{"formula": "InPt₂Sr₂", "sg": "C2/c", "xc": "r2SCAN", "number of 5d electrons per platinum atom in filled states": 9.3, "platinum 5d band centre (filled states only, Fermi level at zero) [eV]": -3.03, "number of 5s electrons per indium atom in filled states": 1.5, "indium 5s band centre (filled states only, Fermi level at zero) [eV]": -5.64, "number of 5p electrons per indium atom in filled states": 2.6, "indium 5p band centre (filled states only, Fermi level at zero) [eV]": -2.41}